| compound | space group | theory | net magnetization [μB/atom] |
|---|---|---|---|
| InMo2N3 | P21 | r²SCAN+rVV10 | 0.00 |